r2SCAN run on Ti3Co5B2 (P4/mbm), neutral Co-on-B antisite, 40-atom cell, from the pure elements (remark: doubtful) finished: formation energy = 2.2 eV
MS-B86bl run on Ti₂NbSn (Cmcm, orthorhombic), (001) surface, 9.4 Å thin film finished: density of states within about 0.2 eV of the Fermi level = 1.081 states/eV per atom